Simulation summary

r2SCAN+rVV10 predicts that KCuHfTe3 (space group Cmcm) has a shear modulus of 20 GPa and an E of 49 GPa. HSE06 predicts that Ba1 O6 Pb1 Ti2 (space group Amm2, no. 38) has a magnetization M of 0.00 μ_B/atom. r2SCAN predicts that Cu1 Ti1 V1 (space group P4/nmm, no. 129) has a maximum local magnetic moment of 1.07 Bohr magnetons, a Js of 0.00 T, an absolute spin polarisation at the Fermi level of 0.00 % and a lowest energy among non-FM spin configurations, referenced to FM of -16 meV per magnetic atom. r2SCAN predicts that a neutral nickel-site vacancy (VNi) in Ir1 Ni1 Zr1 (space group Imma, no. 74) (Ni-rich limit) has a defect formation energy of 2.02 eV. DD-RSH-CAM with spin-orbit coupling predicts that Ge1 Hf3 O8 (space group I-42m, no. 121) has a calculated bandgap energy of 7.50 eV. r2SCAN predicts that Ag1 Al1 Se4 Si1 (space group I-4, no. 82) has a D_calc of 4.45 g/cm^3, an energy relative to competing phases of 8 meV/atom and a cohesive energy Ec of 3.68 eV atom⁻¹. r2SCAN+rVV10 gives Cu1 Ni1 S2 (space group Cmc2_1, no. 36) a compression modulus of 92 GPa. r2SCAN gives a Ba4 F6 O1(101) slab (space group P4_2/nmc, no. 137) a surface energy of 0.45 J/m². r2SCAN+rVV10 predicts that Ca1 Ir2 P2 (space group P3_221, no. 154) has a ΔEf of -1.01 eV atom⁻¹. r2SCAN+rVV10 gives Ge1 Li1 Sb1 Te3 (space group P3m1, no. 156) a ΔEf of -0.34 eV atom⁻¹. Experimentally, NbAl3 (DO22, I4/mmm) has a density of 4.5 g/cm³ (approximate). r2SCAN+rVV10 predicts that D022 NbAl3 has a D_calc of 4.60 g/cm^3, an energy relative to competing phases of -79 meV/atom, a cohesive energy Ec of 4.98 eV atom⁻¹ and an electronic density of states at the Fermi level N(EF) of 0.13 per eV per atom. HSE06 with spin-orbit coupling predicts that beta-Ca3Al2N4 has an offset of the lowest direct bandgap above the fundamental bandgap (HSE06 hybrid functional with spin–orbit interaction) of 0.00 eV and a HSE06 energy gap without minus with spin-orbit interaction of 0.00 eV. r2SCAN gives Ag1 Cd1 Ga1 Te3 (space group C222_1, no. 20) a magnetization M of 0.00 μ_B/atom. r2SCAN predicts that Y3Mg3N (space group Fd-3m) has a volume per atom of 22.5 A^3/atom. a fit to the RPA's screening (on r2SCAN's bands) predicts that Hf4 La3 Nd1 O14 (space group R-3m, no. 166) has a range-separation parameter of 1.42 Å⁻¹. HSE06 predicts that Hf1 La1 O6 Sb1 (space group P312, no. 149) has a low-frequency dielectric constant of 16.4.